Computed values

A Ga atom (with a share of the trapped electrons; neighbours O at 1.82, 1.85 and 1.88 Å; nearest metal In at 2.65 Å; 1.9 Å from the defect) at an O vacancy holding one H (charge -1; as H on metal; the missing O was bonded to 2 In and 1 Ga; nearest metals Ga at 1.9 Å, In at 2.0 Å, In at 2.2 Å, Zn at 3.3 Å and Zn at 3.4 Å) in reduced-density amorphous InGaZnO₄ (ρ = 4.75 g cm⁻³) was studied in LAK ΔSCF on r2SCAN geometries (remark: not checked against measurements; a learned potential made the glass; the structure isn't a minimum in HSE06; metals trap two of the electrons, and in HSE06 such forms are almost never as stable as charge +1; without the cell's charged background, about 0.2 eV higher per unit of positive charge), where its ΔBE(Ga 2p) relative to the Ga mean in the defect-free film equals -0.73 eV.